First-principles data

Within r²SCAN+SOC, the (11-20) surface of V4AuSiC2 (P-6m2) (4.4 Å film) is found to have a mean density of states in a window of roughly ±0.2 eV centred on EF of 0.567 states/eV per atom. Within vdW-DF-C09, the (101) surface of Nb4CoAs (P4/mcc) (3.9 Å film) is found to have a mean density of states in a window of roughly ±0.2 eV centred on EF of 0.991 states/eV per atom.